DFT results

1. CsRbRuO4 in P21/m: r2SCAN shifted to the HSE06 gap n(589 nm) nearly ⊥ ab 1.87, refractive index at 589 nm in a direction 5° from the a axis 1.92, RI (λ = 589 nm, close to the ac-plane normal) 1.94